Computed values

Q: What does DFT-r2SCAN give for LiPdAgH3 (P3m1)?
A: The mass density is 6.82 g/cm³, the energy above the convex hull of competing phases is 164 meV atom⁻¹, the cohesive energy is 2.69 eV per atom and the N(EF) is 0.10 per eV per atom.

Task: estimate the DFT-r2SCAN result for KPdSb (Cmcm).
Answer: mass density 5.60 g/cm³ and N(EF) 0.02 per eV per atom

Q: What does DFT-r2SCAN give for KPt2Be2 (I4/mmm)?
A: The mass density is 8.16 g/cm³, the energy above the convex hull of competing phases is 361 meV atom⁻¹, the cohesive energy is 4.21 eV per atom and the N(EF) is 0.36 per eV per atom.

Q: What does r2SCAN+rVV10 give for LaPdSnH2 (P63/mmc)?
A: The mass density is 7.71 g/cm³, the energy above the convex hull of competing phases is 5 meV atom⁻¹, the cohesive energy is 4.10 eV per atom and the N(EF) is 0.27 per eV per atom.